DFT results

[r2SCAN] Zr(C2O4)(OH)2 in C2/c, no. 15, 300 K: lattice thermal conductivity (a) = 9.0 W/(m K), lattice thermal conductivity (b) = 2.7 W/(m K), lattice thermal conductivity (c) = 6.3 W/(m K)
[r2SCAN+U] Cu2CoF6 in Cc, no. 9, 300 K: lattice thermal conductivity (a) = 1.5 W/(m K), lattice thermal conductivity (b) = 1.4 W/(m K), lattice thermal conductivity (c) = 0.98 W/(m K)
[r2SCAN+U] CaYMo2O8 in I-4, at 300 K: lattice thermal conductivity (a) = 3.4 W/(m K), lattice thermal conductivity (b) = 3.4 W/(m K), lattice thermal conductivity (c) = 2.2 W/(m K)
[r2SCAN+U] Ti(SO3)2 (titanium(IV) sulfite) in P21/c, no. 14, 300 K: lattice thermal conductivity = 2.1 W/(m K), isotopically pure lattice thermal conductivity = 2.1 W/(m K), lattice thermal conductivity in 100 nm grains = 1.9 W/(m K), lattice thermal diffusivity = 0.97 mm²/s, heat capacity weighted anharmonic linewidth percent of frequency = 3.8
[r2SCAN+U] WP3O9 in Cc, no. 9, 300 K: lattice thermal conductivity (a) = 1.3 W/(m K)
[r2SCAN+U] Rb2Ni(H2P2O7)2·2H2O in P-1, no. 2, 300 K: lattice thermal conductivity = 1.2 W/(m K), isotopically pure lattice thermal conductivity = 1.2 W/(m K), lattice thermal conductivity in 100 nm grains = 1.1 W/(m K), lattice thermal diffusivity = 0.63 mm²/s, heat capacity weighted anharmonic linewidth percent of frequency = 4.0
[r2SCAN] KBe2B3O7 in C2/c, no. 15, 300 K: lattice thermal conductivity (a) = 5.7 W/(m K), lattice thermal conductivity (b) = 5.5 W/(m K), lattice thermal conductivity (c) = 3.1 W/(m K)
[r2SCAN] AlAsO4 in I-4, at 300 K: lattice thermal conductivity = 14 W/(m K), isotopically pure lattice thermal conductivity = 14 W/(m K), lattice thermal conductivity in 100 nm grains = 10 W/(m K), lattice thermal diffusivity = 8.3 mm²/s, heat capacity weighted anharmonic linewidth percent of frequency = 1.5
[r2SCAN+rVV10] CH4LiN3 (lithium guanidinate) in P21/c, no. 14, 300 K: lattice thermal conductivity (a) = 3.1 W/(m K), lattice thermal conductivity (c) = 4.7 W/(m K)
[r2SCAN] Li2CN2 (lithium cyanamide) in I4/mmm, no. 139, 600 K: lattice thermal conductivity (a) = 11 W/(m K), lattice thermal conductivity (b) = 11 W/(m K), lattice thermal conductivity (c) = 7.7 W/(m K)
[r2SCAN] BaSeO4 (barium selenate) in I41/a, no. 88, 300 K: lattice thermal conductivity = 1.6 W/(m K), isotopically pure lattice thermal conductivity = 1.6 W/(m K), lattice thermal conductivity in 100 nm grains = 1.4 W/(m K), lattice thermal diffusivity = 0.81 mm²/s, heat capacity weighted anharmonic linewidth percent of frequency = 3.4
[r2SCAN] CuAuF6 in R-3, no. 148, 300 K: lattice thermal conductivity = 6.9 W/(m K), isotopically pure lattice thermal conductivity = 6.9 W/(m K), lattice thermal conductivity in 100 nm grains = 5.2 W/(m K), lattice thermal diffusivity = 2.5 mm²/s, isochoric heat capacity = 2.74 MJ/(m³ K), heat capacity weighted anharmonic linewidth percent of frequency = 3.2
[r2SCAN] LaP5O14 in P21/c, at 300 K: lattice thermal conductivity = 1.3 W/(m K), isotopically pure lattice thermal conductivity = 1.3 W/(m K), lattice thermal conductivity in 100 nm grains = 1.2 W/(m K), lattice thermal diffusivity = 0.66 mm²/s, heat capacity weighted anharmonic linewidth percent of frequency = 2.3
[r2SCAN] paralstonite barium calcium carbonate, 300 K: lattice thermal conductivity (a) = 1.6 W/(m K), lattice thermal conductivity (b) = 1.6 W/(m K)
[r2SCAN] MgUB2O7 in Pbcm, no. 57, 300 K: lattice thermal conductivity = 3.5 W/(m K), isotopically pure lattice thermal conductivity = 3.6 W/(m K), lattice thermal conductivity in 100 nm grains = 2.7 W/(m K), lattice thermal diffusivity = 1.7 mm²/s, heat capacity weighted anharmonic linewidth percent of frequency = 2.0
[r2SCAN] In2(CN2)3 in R-3c, no. 167, 600 K: lattice thermal conductivity (c) = 5.3 W/(m K)